First-principles data

| compound | system | theory | remark | C_Q (e²qQ/h) of ¹⁷O [MHz] | electric field gradient asymmetry parameter |
|---|---|---|---|---|---|
| underdense amorphous InGaZnO4 of density 5.24 g/cm³ | O atom (bonded to 1 In, 1 Ga and 1 Zn; 2.87 Å from the defect) at interstitial H (charge -1; as H on metal; nearest metals Ga at 1.6 Å, Ga at 1.8 Å, Ga at 2.6 Å, Zn at 2.7 Å and Zn at 3.4 Å) | DFT-r2SCAN | such values missed their lab check; a learned potential made the glass; usually not the lowest form at this charge | 4.06 | 0.55 |